Computed values

Compound	Case	Theory	Remark	Result
disordered RuO2 layer on Ru(0001), with 3.8 OH per nm² (a model of ruthenium's native oxide)	reaction Hf(NMe2)4 → C8H23HfN4* + H* (by C-H scission; Hf(NMe2)4 = tetrakis(dimethylamido)hafnium) at a full inhibitor layer of butanethiol (bound by BuSH + OH* → C4H9S* + H2O; 3.8 per nm²), 1.57 nm² cell	r2SCAN+rVV10	not checked against measurements; an unconfirmed saddle; its electronic state is in doubt; one patch of a glass that a learned potential made	transition-state energy (relative to the separated reactants) 0.29 eV; activation barrier (from the adsorbed state) 1.43 eV; shift of the transition-state energy by the inhibitor (inhibited less uninhibited surface, each at its best site) 2.59 eV
Cu(100) (clean surface)	reaction MoCl5 → MoCl4* + Cl* at a full inhibitor layer of butanethiol (bound by BuSH → C4H9S* + ½ H2; 5.9 per nm²), 1.01 nm² cell	optB88-vdW//r2SCAN+rVV10	not checked against measurements; an unconfirmed saddle	transition-state energy (relative to the separated reactants) 0.73 eV; shift of the transition-state energy by the inhibitor (inhibited less uninhibited surface, each at its best site) 3.74 eV
amorphous SiO2 surface with an OH density of 4.1 nm⁻²	reaction O-H* + HfCl4 → O-HfCl3* + HCl at a full inhibitor layer of (dimethylamino)dimethyl(3,3,3-trifluoropropyl)silane (bound by SiMe2(C2H4CF3)(NMe2) + H* → SiC5H10F3* + C2H7N; 2.1 per nm²), less one molecule per cell,, 1.45 nm² cell	HSE06-D3(BJ)//r2SCAN+rVV10	not checked against measurements; one patch of a glass that a learned potential made; the slab has a lower form	transition-state energy (relative to the separated reactants) -0.37 eV; activation barrier (from the adsorbed state) 0.62 eV; shift of the transition-state energy by the inhibitor (inhibited less uninhibited surface, each at its best site) 0.36 eV; reaction energy (from the separated reactants to the adsorbed products) -0.75 eV; reaction energy (from the separated reactants to the separated products) -0.35 eV
W(110) (clean surface)	reaction Hf(NMe2)4 → C8H23HfN4* + H* (by C-H scission; Hf(NMe2)4 = tetrakis(dimethylamido)hafnium) at a full inhibitor layer of acetone (bound by acetone → C3H5O* + ½ H2; 4.7 per nm²), 1.48 nm² cell	optB88-vdW//r2SCAN+rVV10	not checked against measurements; an unconfirmed saddle	transition-state energy (relative to the separated reactants) 1.03 eV; activation barrier (from the adsorbed state) 1.98 eV; shift of the transition-state energy by the inhibitor (inhibited less uninhibited surface, each at its best site) 3.95 eV